First-principles data

## NbMn2 (Fd-3m)
DFT-r2SCAN results
stiffness coefficient c11: 204 GPa
stiffness coefficient c12: 52.7 GPa
stiffness coefficient c44: 78.2 GPa

## Na2In2GeS6 (Cc)
r²SCAN+rVV10 results
stiffness coefficient c11: 45.2 GPa
stiffness coefficient c12: 26.5 GPa
stiffness coefficient c13: 21.8 GPa
stiffness coefficient c22: 29.1 GPa
stiffness coefficient c23: 13.4 GPa
stiffness coefficient c33: 45.2 GPa

## Sc₂MgAl (Fm3̄m)
DFT-r2SCAN results
stiffness coefficient c11: 95.3 GPa
stiffness coefficient c12: 54.4 GPa
stiffness coefficient c44: 81.3 GPa

## ordered Ga₀.₅Al₀.₅ (P1̄)
DFT-r2SCAN results
stiffness coefficient c24: -1.7 GPa
stiffness coefficient c25: 0.5 GPa
stiffness coefficient c26: 1.4 GPa
stiffness coefficient c34: -0.4 GPa
stiffness coefficient c35: -0.7 GPa
stiffness coefficient c36: 0.1 GPa

## Ca₂Pd₁₂P₇ (P3̄)
DFT-r2SCAN results
stiffness coefficient c11: 216 GPa
stiffness coefficient c12: 143 GPa
stiffness coefficient c13: 105 GPa
stiffness coefficient c33: 167 GPa
stiffness coefficient c44: 27.2 GPa
stiffness coefficient c14: -2.3 GPa

## Au₄GeP₁₀ (R3m)
DFT-r2SCAN results
stiffness coefficient c11: 161 GPa
stiffness coefficient c12: 68.7 GPa
stiffness coefficient c13: 45.7 GPa
stiffness coefficient c33: 187 GPa
stiffness coefficient c44: 42.2 GPa
stiffness coefficient c14: 14.8 GPa

## Hf4NiCu (P4/mmm)
DFT-r2SCAN results
stiffness coefficient c11: 231 GPa
stiffness coefficient c12: 67.3 GPa
stiffness coefficient c13: 102 GPa
stiffness coefficient c33: 176 GPa
stiffness coefficient c44: 64.6 GPa
stiffness coefficient c66: 52.3 GPa

## PbC₁₂N₄H₁₀Cl₂ (P1̄)
r²SCAN+rVV10 results
stiffness coefficient c45: -6.5 GPa
stiffness coefficient c46: 5.3 GPa
stiffness coefficient c56: -1.0 GPa

## Sc5SiSe5 (C2/m)
DFT-r2SCAN results
stiffness coefficient c46: -0.3 GPa

## ZnInGeAs3 (Cm)
r²SCAN+rVV10 results
stiffness coefficient c44: 42.9 GPa
stiffness coefficient c55: 38.5 GPa
stiffness coefficient c66: 27.7 GPa
stiffness coefficient c15: -3.5 GPa
stiffness coefficient c25: -9.7 GPa
stiffness coefficient c35: 13.7 GPa

## MgTi₅Zn₆ (Immm)
DFT-r2SCAN results
stiffness coefficient c44: 97.1 GPa
stiffness coefficient c55: 65.3 GPa
stiffness coefficient c66: 102 GPa

## Sc₆Ge₂BiTe₃ (C2/m)
DFT-r2SCAN results
stiffness coefficient c44: 62.1 GPa
stiffness coefficient c55: 39.6 GPa
stiffness coefficient c66: 36.3 GPa
stiffness coefficient c15: 9.3 GPa
stiffness coefficient c25: -4.7 GPa
stiffness coefficient c35: -3.6 GPa

## GaAl4 (R-3m)
DFT-r2SCAN results
stiffness coefficient c11: 125 GPa
stiffness coefficient c12: 67.4 GPa
stiffness coefficient c13: 63.6 GPa
stiffness coefficient c33: 123 GPa
stiffness coefficient c44: 22.0 GPa
stiffness coefficient c14: -2.8 GPa

## CaMgSi₂ (Pnma)
DFT-r2SCAN results
stiffness coefficient c44: 36.0 GPa
stiffness coefficient c55: 42.3 GPa
stiffness coefficient c66: 45.2 GPa

## K₂As₃ (Fmmm)
r²SCAN+rVV10 results
stiffness coefficient c11: 24.3 GPa
stiffness coefficient c12: 15.7 GPa
stiffness coefficient c13: 8.0 GPa
stiffness coefficient c22: 41.0 GPa
stiffness coefficient c23: 11.8 GPa
stiffness coefficient c33: 31.1 GPa

## VO₂ (Pbca)
r²SCAN+U results
stiffness coefficient c44: 116 GPa
stiffness coefficient c55: 97.9 GPa
stiffness coefficient c66: 124 GPa

## CaNi₅Ge₂ (Immm)
DFT-r2SCAN results
stiffness coefficient c11: 175 GPa
stiffness coefficient c12: 91.8 GPa
stiffness coefficient c13: 103 GPa
stiffness coefficient c22: 266 GPa
stiffness coefficient c23: 86.2 GPa
stiffness coefficient c33: 211 GPa

## CoTe₆O₁₃ (P1̄)
r²SCAN+U results
stiffness coefficient c11: 87.2 GPa
stiffness coefficient c12: 28.6 GPa
stiffness coefficient c13: 28.4 GPa
stiffness coefficient c22: 93.6 GPa
stiffness coefficient c23: 22.7 GPa
stiffness coefficient c33: 92.9 GPa

## C₁₂H₈CuN₅S₂ (P1̄)
r²SCAN+rVV10 results
stiffness coefficient c24: 1.1 GPa
stiffness coefficient c25: -2.4 GPa
stiffness coefficient c26: -1.5 GPa
stiffness coefficient c34: 2.7 GPa
stiffness coefficient c35: -4.4 GPa
stiffness coefficient c36: -0.9 GPa

## HfTi₂Se₄ (C2/m)
DFT-r2SCAN results
stiffness coefficient c46: 10.3 GPa

## BaBi₂Se₄ (Cmcm)
r²SCAN+rVV10 results
stiffness coefficient c44: 14.8 GPa
stiffness coefficient c55: 22.1 GPa
stiffness coefficient c66: 38.5 GPa

## Sr₂IrAl (R3m)
r²SCAN+rVV10 results
stiffness coefficient c11: 72.5 GPa
stiffness coefficient c12: 44.2 GPa
stiffness coefficient c13: 11.5 GPa
stiffness coefficient c33: 35.0 GPa
stiffness coefficient c44: 4.7 GPa
stiffness coefficient c14: 1.9 GPa

## Y₆Bi₂SbTe₃ (C2/m)
r²SCAN+rVV10 results
stiffness coefficient c44: 69.2 GPa
stiffness coefficient c55: 29.9 GPa
stiffness coefficient c66: 25.8 GPa
stiffness coefficient c15: 19.4 GPa
stiffness coefficient c25: -10.0 GPa
stiffness coefficient c35: -7.9 GPa

## Ti₄CN₃ (P2/c)
DFT-r2SCAN results
stiffness coefficient c46: 14.0 GPa

## ScMgSn (I4/mmm)
DFT-r2SCAN results
stiffness coefficient c11: 113 GPa
stiffness coefficient c12: 54.6 GPa
stiffness coefficient c13: 26.9 GPa
stiffness coefficient c33: 143 GPa
stiffness coefficient c44: 30.2 GPa
stiffness coefficient c66: 65.4 GPa

## BiRuTe (P2₁/c)
DFT-r2SCAN results
stiffness coefficient c11: 196 GPa
stiffness coefficient c12: 61.1 GPa
stiffness coefficient c13: 58.8 GPa
stiffness coefficient c22: 233 GPa
stiffness coefficient c23: 51.2 GPa
stiffness coefficient c33: 196 GPa

## Ag₅Cr₂F₁₂ (C2/m)
r²SCAN+U results
stiffness coefficient c46: 3.8 GPa

## CaAu₂F₁₂ (C2)
r²SCAN+rVV10 results
stiffness coefficient c46: -3.1 GPa

## NiPt2Si4 (R-3m)
DFT-r2SCAN results
stiffness coefficient c11: 229 GPa
stiffness coefficient c12: 169 GPa
stiffness coefficient c13: 105 GPa
stiffness coefficient c33: 372 GPa
stiffness coefficient c44: 54.2 GPa
stiffness coefficient c14: 15.8 GPa

## Th₃Bi₄ (I4̄3d)
r²SCAN+rVV10 results
stiffness coefficient c11: 140 GPa
stiffness coefficient c12: 45.3 GPa
stiffness coefficient c44: 37.6 GPa

## NiAgIn (Cmcm)
DFT-r2SCAN results
stiffness coefficient c11: 136 GPa
stiffness coefficient c12: 91.8 GPa
stiffness coefficient c13: 105 GPa
stiffness coefficient c22: 133 GPa
stiffness coefficient c23: 87.5 GPa
stiffness coefficient c33: 208 GPa

## Ag₂CoF₅ (Pbam)
r²SCAN+U+rVV10 results
stiffness coefficient c44: 23.0 GPa
stiffness coefficient c55: 20.1 GPa
stiffness coefficient c66: 18.3 GPa